DFT results

1. ZnWN₂ (P6₃mc, No. 186), at 20 GPa: HSE theoretical smallest direct gap 2.212 eV